First-principles data

crystal; space group; case; theory; result
Ga4N3As; P3m1; -; HSE06; D(E) averaged from about 0.2 eV below to about 0.2 eV above EF 0.061 states/eV per atom
In₂CoNiSb₂; R3m, rhombohedral; -1% equibiaxial strain in (101̄0); PBEsol; "D(E) averaged from about 0.2 eV below to about 0.2 eV above EF 0.349 states/eV per atom; E(ε) − E(0) 1.899 meV per atom; average in-plane normal stress (+ tensile, − compressive) -1.612 GPa"
TiPt2S2Se4; P3m1; -1% biaxial strain in the (0001) plane; HSE06+D3(BJ); "D(E) averaged from about 0.2 eV below to about 0.2 eV above EF 0.141 states/eV per atom; E(ε) − E(0) 2.335 meV per atom; average in-plane normal stress (+ tensile, − compressive) -1.971 GPa"
Cr₃Ir; Pm3̄n, cubic; -; r²SCAN+SOC; D(E) averaged from about 0.2 eV below to about 0.2 eV above EF 1.348 states/eV per atom